crystal  symmetry  case  functional  remark  result
WN  Pm-3m  interstitial Hf  r2SCAN meta-GGA  not checked against measurements  solution energy (against bulk Hf) -1.27 eV
α-cristobalite SiO2(101) with 4.9 single silanols per nm²  -  band of the Si-O stretch of OH bonded to Si (mixed with the bend of OH bonded to Si; motion of the slab's own bonds; 6 modes per cell) at the reacting site after the step O-SiMe3* + [AlMe2(OiPr)]2 → O-Al2Me3(OiPr)2* + SiMe4 (earlier: SiMe3(NMe2) binds at O-H and loses NMe2 as HNMe2), 1.6 nm² cell  rev-vdW-DF2  not checked against measurements; the product may have lower forms  infrared intensity (per cell, field normal to the surface) 310 km/mol
monoclinic Ga<sub>2</sub>O<sub>3</sub>  -  Sr<sub>Ga</sub> center, Ga site, CN = 6 (O), d<sub>avg</sub> = 2.00 Å, M = 1 μB (q = 0), 0 μB (q = -1)  r2SCAN meta-GGA  the same atoms are lower as another defect; from an extrapolated curve; such values missed their lab check  relaxation energy (charge 0, from the geometry of charge -1) 0.58 eV; Huang Rhys factor (charge 0, from the geometry of charge -1) 16
rutile SnO2  P42/mnm  Nb on Sn's site next to Zn on Sn's site, charge 0, spin 1/2, about Cs symmetry, nucleus: Sn with 6 O at 2.04 to 2.09 Å, 4.82 Å from the atom with the most spin, mean of 2 alike  HSE06 hybrid DFT  the isotropic part lacks core polarization  isotropic ¹¹⁹Sn hyperfine coupling a 13.0 MHz; axial ¹¹⁹Sn hyperfine coupling b (A∥ = a + 2b) -0.85 MHz
otherwise H-terminated Si(110)  -  band of the Si-H stretch of SiH bonded to three Si (4 modes per cell) beside the reacting site before the step SiCl4(g) → SiCl3* + Cl* (at two bonded surface atoms (bare Si and bare Si)), lateral cell size 1.3 nm²  rev-vdW-DF2  -  harmonic wavenumber (intensity-weighted mean) 2070 cm-1
tetragonal (P42/nmc) phase of ZrO<sub>2</sub> with cation-site Al on 3.12% of cation sites and anion-site Cl on 1.56% of anion sites  -  zero pressure, one Zr<sub>31</sub>AlO<sub>63</sub>Cl SQS  r2SCAN+rVV10  not checked against measurements  shortest edge of the pseudocubic cell 5.091 Å; middle edge of the pseudocubic cell 5.091 Å; longest edge of the pseudocubic cell 5.224 Å
diffusion of the interstitial O along the coincidence interface of tetragonal MoSi2(110) with β-Si3N4(0001)  -  matched at 3:1 surface cells, rotated by 29.9°, Si3N4 strained by 3.1% and 2.8%  RPBE  the same calculation in r2SCAN missed its lab check; an idealized interface; some host atoms leave their sites in the lowest form  migration barrier (along [-111]) 1.27 eV; migration barrier (in the plane, perpendicular to [-111]) 1.27 eV; migration barrier in the easiest direction minus the bulk's 0.46 eV; migration barrier in the easiest direction minus the bulk's, plus the segregation energy -3.09 eV
amorphous phase of In-Ga-Zn-O with 4:2:3 cation stoichiometry  -  hydroxyl's H at interstitial H (charge -1; with two electrons trapped on metals)  r2SCAN meta-GGA  such values missed their lab check, which had only other elements; a learned potential made the glass; most sites may ionize in a larger cell; some sites include a lasting rearrangement of the glass; most sites are probably less stable than at charge +1  size of the quadrupole coupling C_Q of ²H (mean over the 6 sites where its O is bonded to 2 In and 1 Zn) 0.242 MHz
Ti5Si3  P63/mcm  Mn5Si3-type structure, in tension along [2-1-10], other stresses relaxed  DFT (PBEsol)  not checked against measurements  engineering tensile strain at the peak stress 20 %
bilayer of a-ZrO<sub>2</sub> on top of a-Al<sub>2</sub>O<sub>3</sub>  -  Al atom (bonded to 3 O at 1.86 to 1.90 Å and 1 Zr at 3.03 Å; 1.7 Å from the defect's centre; 1.7 Å into the amorphous Al2O3 from the interface) at an O vacancy (charge -1; spin moment 1 μB; 0.1 Å into the amorphous Al2O3 from the interface) in a stack  r2SCAN ΔSCF on HSE06 geometries  atoms' shifts narrowly missed their lab check; one small model of the interface; the mean of any spin-split line; the frozen core made Al's shifts 12% off in test molecules  core-level Al 2p binding-energy shift (relative to the mean line inside the amorphous Al2O3 without the defect) -1.52 eV
atomic Pb on a single PtS<sub>2</sub> sheet (1T polytype, isolated adatom)  -  -  HSE06+D3(BJ)//r2SCAN+rVV10  the same calculation in r2SCAN+rVV10 missed its lab check on metal adatoms  adsorption energy from the free atom (negative if bound) -1.699 eV
monoclinic ZrO<sub>2</sub>  -  Cl<sub>O</sub>-Sr<sub>Zr</sub> complex, charge state +3, 3-fold coordinated O site, C1 symmetry  r2SCAN meta-GGA  -  mean distance from Cl to 2 O neighbours (for the defect's Cl, 72-site cell, one k-point) 1.681 Å; net spin moment 0 μB
hexagonal La2O3  P-3m1  Si on La's site next to a vacancy of O, charge 0, spin 1/2, on the O site with 4 La at a mean 2.39 Å, about Cs symmetry, nucleus: La with 6 O at 2.33 to 2.83 Å, 3.87 Å from the atom with the most spin  DD-PBE0 on HSE06 geometries  hardly checked against measurements for such a metal; this charge is never the stable one; the orbital term is left out, and may be large; the isotropic part lacks core polarization  isotropic ¹³⁹La hyperfine coupling a 196 MHz; axial ¹³⁹La hyperfine coupling b (A∥ = a + 2b) 6.79 MHz
InAl<sub>3</sub>P<sub>4</sub>  P-43m  Ni<sub>In</sub> center, alloy with ordered site occupancies  r2SCAN with HSE06 band edges  less sure for a partly filled d or f shell; a charge may not be stable; the host's gap may be too narrow; this method missed its lab check  transition level above valence band (-1/-2) 2.17 eV; transition level below conduction band (-1/-2) 0.24 eV
one Pb atom on free-standing monolayer 1T-TiS2 with one S vacancy in the upper face  -  -  r2SCAN+rVV10  this method missed its lab check  binding energy (at its deepest site, against the free atom, positive if bound) 3.15 eV; energy relative to the free atom (at the transition state for passing through) 0.67 eV; energy relative to bulk Pb (at its deepest site) -0.05 eV; energy relative to bulk Pb (at the transition state for passing through) 3.77 eV; energy relative to an adatom on the pristine sheet (at its deepest site) 0.13 eV; energy relative to an adatom on the pristine sheet (at the transition state for passing through) 3.96 eV
amorphous In-Ga-Zn oxide (In:Ga:Zn = 2:3:1)  -  Ga atom (bonded to 4 O at 1.82 to 1.87 Å), defect-free, quenched sample 8  HSE06 on r2SCAN geometries  such values missed their lab check; a learned potential made the glass  quadrupole coupling C_Q of ⁷¹Ga 17.3 MHz